{"formula": "B₆Ba₃O₁₆Si₂", "sg": "P1̄", "case": "fluorine dopant on an oxygen site (F(O)), lattice site 2i, frac. coords [0.2, 0.32, 0.99]", "xc": "r2SCAN with HSE06 band edges", "emission width at 300 K (hole capture at charge -1) [eV]": 1.10}
{"formula": "BeGeN₂", "sg": "Pna2₁", "case": "oxygen dopant on a nitrogen site (O(N)), crystallographic site 4a located at 0.07, 0.12, 0.37", "xc": "r2SCAN with HSE06 band edges", "emission width at 300 K (hole capture at charge -1) [eV]": 0.72}
{"formula": "Mg2CdZnS4", "sg": "I-42m", "case": "Mg vacancy", "xc": "r2SCAN with HSE06 band edges", "emission width at 300 K (electron capture at charge -1) [eV]": 0.44}
{"formula": "iridium sulfide (IrS₂)", "sg": "Pnma", "case": "fluorine dopant on a sulfur site (F(S)), 4c position, (x, y, z) = (0.49, 0.25, 0.72)", "xc": "r2SCAN with HSE06 band edges", "emission width at 300 K (hole capture at charge 0) [eV]": 0.19}
{"formula": "Ca₅N₆Si₂", "sg": "C2/m", "case": "silicon self-interstitial (Siᵢ)", "xc": "r2SCAN with HSE06 band edges", "emission width at 300 K (hole capture at charge 0) [eV]": 0.53}
{"formula": "Cs3IO5", "sg": "Cmcm", "case": "O vacancy, site 8g at 0.19 0.75 0.25", "xc": "r2SCAN with HSE06 band edges", "remark": "further charges may be stable", "emission width at 300 K (electron capture at charge +1) [eV]": 0.66}
{"formula": "zinc scandium sulfide (ZnSc₂S₄)", "sg": "Fd3̄m", "case": "vanadium dopant on a zinc site", "xc": "r2SCAN with HSE06 band edges", "remark": "further charges may be stable", "emission width at 300 K (electron capture at charge +2) [eV]": 0.37}
{"formula": "lanthanum yttrium oxide (La₃YO₆)", "sg": "R3̄", "case": "missing oxygen atom (V(O)), crystallographic site 18f, atomic coordinates (0.03, 0.21, 0.41)", "xc": "r2SCAN with HSE06 band edges", "remark": "further charges may be stable", "emission width at 300 K (hole capture at charge +1) [eV]": 0.52}
{"formula": "GeLi₂O₃", "sg": "Cmc2₁", "case": "oxygen self-interstitial (Oᵢ)", "xc": "r2SCAN with HSE06 band edges", "emission width at 300 K (hole capture at charge -1) [eV]": 0.84}
{"formula": "chalcopyrite AgGaS₂", "sg": "I4̄2d", "case": "gallium-on-sulfur antisite (Ga(S))", "xc": "r2SCAN with HSE06 band edges", "remark": "further charges may be stable", "emission width at 300 K (hole capture at charge 0) [eV]": 0.29}
{"formula": "Cu₂MgS₄Si", "sg": "I4̄2m", "case": "silicon-on-magnesium antisite (Si(Mg))", "xc": "r2SCAN with HSE06 band edges", "emission width at 300 K (electron capture at charge +1) [eV]": 0.45}
{"formula": "P₂PtS₆", "sg": "C2", "case": "oxygen dopant on a sulfur site (O(S)), 4c position, (x, y, z) = (0.24, -0.0, 0.76)", "xc": "r2SCAN+rVV10 with HSE06 band edges", "emission width at 300 K (hole capture at charge -1) [eV]": 0.38}
{"formula": "Pb2ZrTiO6", "sg": "P4mm", "case": "F on O's site, site 1b at 0.5 0.5 0.85", "xc": "r2SCAN with HSE06 band edges", "remark": "further charges may be stable", "emission width at 300 K (hole capture at charge 0) [eV]": 0.62}
{"formula": "O₅Se₂Zn", "sg": "Pbcn", "case": "zinc self-interstitial (Znᵢ)", "xc": "r2SCAN with HSE06 band edges", "remark": "further charges may be stable", "emission width at 300 K (electron capture at charge +2) [eV]": 0.68}
{"formula": "Rb2TbYO4", "sg": "P-3m1", "case": "O vacancy, site 2d at 1/3 2/3 0.59", "xc": "r2SCAN with HSE06 band edges", "remark": "further charges may be stable", "emission width at 300 K (electron capture at charge +2) [eV]": 0.54}
{"formula": "calcium hafnium oxide (Ca₂HfO₄)", "sg": "Pbam", "case": "oxygen self-interstitial (Oᵢ)", "xc": "r2SCAN with HSE06 band edges", "remark": "further charges may be stable", "emission width at 300 K (electron capture at charge -1) [eV]": 0.79}
{"formula": "beta-GaS", "case": "arsenic dopant on a sulfur site (As(S))", "xc": "r2SCAN+rVV10 with HSE06 band edges", "emission width at 300 K (electron capture at charge 0) [eV]": 0.28}
{"formula": "AlO₃Sc perovskite", "case": "aluminum self-interstitial (Alᵢ)", "xc": "r2SCAN with HSE06 band edges", "remark": "further charges may be stable", "emission width at 300 K (hole capture at charge +2) [eV]": 0.74}
{"formula": "CdS", "sg": "P63mc", "case": "Cd vacancy, site 2b at 1/3 2/3 0.25", "xc": "r2SCAN+rVV10 with HSE06 band edges", "remark": "further charges may be stable", "emission width at 300 K (electron capture at charge -1) [eV]": 0.36}
{"formula": "sodium thulium indium selenide (Na₃Tm₂InSe₆)", "sg": "C2/m", "case": "tin dopant on an indium site (Sn(In))", "xc": "r2SCAN+rVV10 with HSE06 band edges", "emission width at 300 K (hole capture at charge 0) [eV]": 0.34}
{"formula": "ordered CdTe₀.₇₅Se₀.₂₅", "sg": "Pmm2", "case": "tellurium self-interstitial (Teᵢ)", "xc": "r2SCAN+rVV10 with HSE06 band edges", "emission width at 300 K (electron capture at charge +1) [eV]": 0.27}
{"formula": "CN₂Zn", "sg": "I4̄2d", "case": "copper dopant on a zinc site (Cu(Zn))", "xc": "r2SCAN with HSE06 band edges", "emission width at 300 K (electron capture at charge 0) [eV]": 0.51}
{"formula": "α-quartz-type AsBO₄", "case": "boron self-interstitial (Bᵢ)", "xc": "r2SCAN with HSE06 band edges", "emission width at 300 K (electron capture at charge +3) [eV]": 0.82}
{"formula": "potassium gold selenide (KAuSe)", "sg": "Cmcm", "case": "nitrogen dopant on a selenium site (N(Se))", "xc": "r2SCAN+rVV10 with HSE06 band edges", "emission width at 300 K (hole capture at charge -1) [eV]": 0.29}